Simulation summary

1. CH2CCHC adsorbed on Al-terminated Ni2Al3(10-11): r2SCAN+rVV10//rev-vdW-DF2 (remark: the same calculation in rev-vdW-DF2 missed its lab check) E_f (vs. CH4(g), H2(g)) 4.70 eV
2. adsorbate-free Ir(111), band of the bend of CH bonded to two C and Ir (mixed with the C-C stretch of CH bonded to two C and Ir; bend of CH bonded to two C and Pt; the 4th highest in wavenumber of 6 such; one mode per cell) at the reacting site after the step Pt(MeCp)Me3 → Pt(MeCp)Me2* + Me*, 1.0 nm² cell: DFT-PBEsol (remark: not checked against measurements; other bonds also changed, which the equation doesn't show; the product may have lower forms) infrared intensity per cell for polarization perpendicular to the surface 0.1 km/mol
3. surface reaction Si2H6(ads) → 2 SiH3(ads) on Ni/Si-terminated NiSi(111) with 2.6 PF3 per nm² coadsorbed, 1.16 nm² cell: harmonic transition-state theory on RPBE//rev-vdW-DF2 (remark: the surface itself rearranges; the layer rearranges into a higher form than its reference, and a lower one may exist; the reactant is unbound in this method, so this means little) log10 of the forward rate coefficient in s⁻¹ at 200 °C -0.8, log10 of the forward rate coefficient in s⁻¹ at 300 °C 1.3, log10 of the forward rate coefficient in s⁻¹ at 400 °C 2.7
4. •C≡Si_3 centre near the polar-face 4H-SiC/SiO2 interface, 0.8 Å into the 4H-SiC from interface 2, the C face, (000-1), of 4H-SiC against SiO2, total charge 0, reaction: C-F → bare C + F in a nearby bond: HISS + transition-state theory with a kT/h prefactor (remark: one path at one site in one model; a lower spin state wasn't relaxed; not checked against measurements) log10(forward rate / 1 s⁻¹) at 125 °C -48.5, log10(forward rate / 1 s⁻¹) at 400 °C -23.2
5. second transition state in the aqueous cleavage of the Si-N bond of Si(OH)F2-NHSiH3 (a cluster model of silicon nitride) by two HF, 3 further explicit waters, etchant at 1 mol/L, its parts already together, associative path; at this point: H transfer: ωB97M-V/SMD//B3LYP-D4 Wiberg index of the scissile Si–N bond to the leaving group 0.61, IAO atomic charge at the Si centre 1.99 e, q_IAO(leaving N) -1.07 e
6. amorphous indium-zinc oxide (1:5 In:Zn), Zn atom (with a share of the trapped electrons; neighbours O at 1.96, 1.96 and 2.13 Å; nearest metal In at 2.61 Å; 4.0 Å from the defect) at interstitial H (charge -1; as a hydroxyl; nearest metals Zn at 2.3 Å, Zn at 2.3 Å, Zn at 2.5 Å, Zn at 2.5 Å and In at 2.6 Å): DFT-r2SCAN (remark: not checked against measurements; a learned potential made the glass; it may ionize in a larger cell; metals trap two of the electrons, and in HSE06 such forms are almost never as stable as charge +1; without the cell's charged background, about 0.2 eV higher per unit of positive charge; with the core hole its sign may differ) ΔEB(Zn 1s, initial state) with respect to the pristine-film Zn average 0.75 eV, Zn 1s binding energy shift in the initial-state approximation, relative to the same atom without the defect 0.53 eV
7. fluorinated anatase TiO2(101) with 5.2 terminal and 5.2 bridging F per nm², etch step *TiF + HCl(g) → *TiF-Cl + H (on 1 O), where Cl is shared with Ti (HCl splitting its H-Cl bond), at a site with one Ti that starts bonded to O at 1.86, O at 1.93, O at 1.93, O at 1.96, O at 2.00 and F at 1.98 Å, 1.16 nm² cell: RPBE//r2SCAN+rVV10 (remark: not checked against measurements; a lower path may exist) activation energy from the adsorbed state 2.45 eV, E(TS) − E(separated reactants) 2.53 eV, backward barrier 0.47 eV, effective activation energy Ea,eff (greatest rise from any state to any later state) 2.53 eV
8. polar orthorhombic Hf0.5Zr0.5O2 (space group 29) with cation-site Gd at 12.5% and compensating O vacancies on 3.12% of the O sublattice, (001) film at +2% biaxial strain, one quasi-random Hf14Zr14Gd4O62 cell, uniform polarization reversal with oxygen crossing the cation planes, through Pbcm: r2SCAN+rVV10 (remark: this method missed its lab check; real films switch at far lower fields) intrinsic coercive field for forward switching, from the steepest slope of the energy path 17.1 MV/cm, intrinsic coercive field for backward switching, from the steepest slope of the energy path 27.1 MV/cm
9. SiH3 adsorbed on Si-terminated MnP-type RhSi(011) (axes b < a < c) precovered with 4.4 CH2CHCH2 per nm², 1.58 nm² cell: RPBE//rev-vdW-DF2 (remark: the same calculation in rev-vdW-DF2 missed its lab check on clean surfaces) E_f (vs. SiH4(g), H2(g)) 0.27 eV
10. indium(III) phosphide (InP), O_P–O_P pair, charge +2, C2v symmetry, atom: the other of the defect's two O, with 3 In as neighbours: DFT-r2SCAN (remark: the structure may be metastable in r2SCAN) Einstein wavenumber ν̃_E in the stiffest direction with the remaining atoms held fixed 389 cm^-1, single-atom vibrational frequency along the axis of intermediate stiffness with all other atoms frozen 375 cm^-1, ν̃_E (softest axis, all other atoms fixed) 219 cm^-1
11. atomic I adsorbed on Si-terminated Mo3Si(110) precovered with 3.7 N(CH3)2 per nm², 1.35 nm² cell: optB88-vdW//rev-vdW-DF2 (remark: the same calculation in rev-vdW-DF2 missed its lab check on clean surfaces; the search may have missed a lower arrangement of the layer) E_ads (negative if bound) -2.61 eV, adsorption energy relative to that on the clean surface (positive = destabilized) -0.06 eV
12. β-Si3N4(0001) with 6.0 NH2 and 6.0 NH per nm², gain peak (mostly the bend of NH bonded to two Si) in the infrared difference spectrum (after less before, reacting groups only, field normal to the surface, 20 cm-1 line width) of the step N-H* + HfBr4 → N-HfBr3* + HBr, 1.5 nm² cell: r2SCAN+rVV10 (remark: such values missed their lab check in r2SCAN+rVV10; the product may have lower forms) harmonic vibrational frequency 1159 cm^-1